First-principles data

Q: What does GGA-PBE give for tetragonal Bi2O2Te (I4/mmm, #139) (on the lattice of Bi2O2Se)?
A: The VRH shear modulus G is 47.06 GPa, the isotropic Young's modulus in the Voigt–Reuss–Hill (VRH) scheme is 122.4 GPa, the single-crystal elastic constant C11 is 170.4 GPa, the single-crystal elastic constant C12 is 99.18 GPa, the single-crystal elastic constant C13 is 69.49 GPa and the single-crystal elastic constant C33 is 126.7 GPa.